Computed values

AlSb (space group F-43m) doped with 2.7×10²⁰ cm⁻³ O occupying 1.56% of the Sb sublattice, periodic array of neutral dopants, undoped r2SCAN+rVV10 lattice, site symmetry 3m, no SOC by TASK on r²SCAN geometries (remark: not checked against measurements) => fraction of the conduction band edge state on oxygen 0.3 %, conduction band edge spin splitting (minority minus majority) 0.030 eV